First-principles data

At the r2SCAN shifted to the HSE06 gap level, KLi2AsS4 in I-42m shows an onset of direct absorption at 1 per μm of 3.72 eV, a computed onset above band gap of 0.76 eV, an onset of direct absorption at 10 per μm of 4.28 eV, a direct absorption at 589 nm of 0.00 per μm and an efficiency of an ideal solar cell 0.5 μm thick by direct absorption of 0.9 %.